At the B3LYP-D4/C-PCM with no outer waters level, [Ga(C7H6N2)(H2O)5]³⁺ in aqueous solution (octahedral, singlet, ligand bound by 1 ring N, protonated at ring N; ligand, in any protonation state: benzimidazole) shows a bond distance from Ga to the endocyclic N atom of the ligand of 1.979 Å, a r_min(Ga–O_water) of 2.016 Å and a longest Ga–OH2 bond length of 2.033 Å. According to B3LYP-D4/C-PCM with no outer waters, aqueous [Ga(C7H3NO4)(H2O)3]⁺ (octahedral, singlet, ligand bound by 2 carboxyl O and 1 ring N; ligand, in any protonation state: dipicolinate) has a bond distance from Ga to the endocyclic N atom of the ligand of 1.979 Å, a r(Ga–O_carboxyl) of 1.995 Å, a r_min(Ga–O_water) of 1.986 Å and a longest Ga–OH2 bond length of 2.042 Å.